r2SCAN gives MgSc4Ir2Cu (R-3m) a density of states N(E) averaged over approximately E_F ± 0.4 eV of 0.615 states/eV per atom.
N12 gives a Nb_Hf center in HfNiP (Pnma) (1 in 8) a density of states N(E) averaged over approximately E_F ± 0.4 eV of 0.493 states/eV per atom.